Calculated properties

Calculations on Ag4AlGe2PbSr2 in C2 with r2SCAN yield a crystal density of 7.139 g/cm³, an avg. NN distance rNN of 2.781 Å, a unit-cell parameter a of 6.217 Å, a lattice parameter b of 11.94 Å, a c-axis lattice parameter of 6.193 Å and a β angle of the conventional unit cell of 93.42 °.

With PBEsol, we obtain for InGa6As7 in I-4m2 a C33 of 104.5 GPa, a C44 of 50.13 GPa, a Poisson's ratio (Voigt–Reuss–Hill average) of 0.252, a hardness (Vickers, empirical estimate) of 6.004 GPa, a longitudinal wave velocity of the polycrystalline aggregate of 4.727 km s⁻¹ and a transverse elastic wave velocity in the polycrystal of 2.724 km s⁻¹.

With r2SCAN, we obtain for Nb4NiRu5Ti2 in I4/mmm a cell volume per atom of 15 A^3/atom.

With HISS, we obtain for TaIr in I41/amd a bulk modulus K of 319 GPa.

With PBEsol, we obtain for PtRh2Ru in I4/mmm an E_f of 0.0 eV atom⁻¹.

Calculations on Sc6B2InSn in Fm-3m with WC yield a N(E) within ~0.4 eV of EF of 0.700 states/eV per atom.

Calculations on LiNbO6Sc2 in R3 (ε_biax = +3% in the (0001) plane) with r2SCAN yield a calculated lowest direct band-gap energy E_dir of 4.158 eV.

With TPSS, we obtain for Ca2AgSn in Fm-3m a cell volume per atom of 27 A^3/atom.

With HSE06, we obtain for AuLi3 in Fm-3m (remark: doubtful: it includes the strain energy of another functional's geometry) an E_f of -0.4 eV atom⁻¹.

With TASK, we obtain for Pb3Te5Zn2 in I-4m2 (constrained to the Hg3Zn2Te5 lattice) a calculated Eg of 0.9 eV.

Calculations on nickel nitride (Ni3N) in P-6m2 (constrained to the Mn3N lattice) with v2-sregTM yield a N(E) within ~0.2 eV of EF of 0.668 states/eV per atom, a ⟨vF⟩ of 2.707 10⁵ m/s, a spin polarization ratio near the Fermi energy of -41.93 % and a largest atomic spin magnetic moment of 0.590 Bohr magnetons.

With r²SCAN+rVV10+SOC, we obtain for Nb2MoRu in Fm-3m a cell volume per atom of 16 A^3/atom.

Calculations on Ni2PdPtSi2 in P4mm with r2SCAN yield a ρ × λ parallel to the c axis of 35.16 10⁻¹⁶ Ω m².

With PET-MAD-S 1.6+D3(BJ) (machine-learned potential), we obtain for FH3K2Mg in Immm a bulk modulus K of 30 GPa.

Calculations on Cd3HgSe5TeZn2 in Cm with PBEsol (remark: doubtful: the gap is so narrow that the bands may be inverted) yield a hole conductivity effective mass (directional harmonic mean) of 0.077 m_e.

With PBEsol+D3(BJ), we obtain for Al2S2Se in Cc a cell volume per atom of 21 A^3/atom.

With r²SCAN+rVV10, we obtain for LaAlCN2O2 in P3m1 an E_f of -1.7 eV atom⁻¹.

With r2SCAN, we obtain for AgSSeY in Cm an E_f of -1.5 eV atom⁻¹.

With vdW-DF2, we obtain for N5PSc2Si2Sr2 in P1 an electron band mass of 2.01 m_e.

Calculations on t-zirconia ([100]–[001] shear strain: +1.5%) with HSE06 yield a calculated Eg of 5.7 eV. Experimentally, unstrained ZrO2 (tetragonal, P42/nmc) has a band gap of 5.8 eV.

Calculations on AlGaIn2S4 in P1 (constrained to the In2AlGaSe4 lattice) with PBEsol yield an avg. NN distance rNN of 2.447 Å and a mean bond length between the S site and its 2 nearest neighbours of 2.316 Å.

With BEEF-vdW, we obtain for A-type yttrium oxide in P-3m1 (+1.5% uniaxial strain parallel to [1-100]) an E_strained − E_unstrained of 0.496 meV/atom and a σ (uniaxial, tension positive) of 0.759 GPa.

With r2SCAN, we obtain for H6PdRb2 in Fm-3m (under uniaxial strain of +1.6% in the [110] direction, other dimensions fixed) a static relative permittivity of 5.

Calculations on Cd3STe2 in Imm2 (ε_biax = -2% in the (001) plane) with r2SCAN yield an E_strained − E_unstrained of 3.468 meV/atom and a direction-averaged in-plane stress σip (positive for tension) of -0.893 GPa.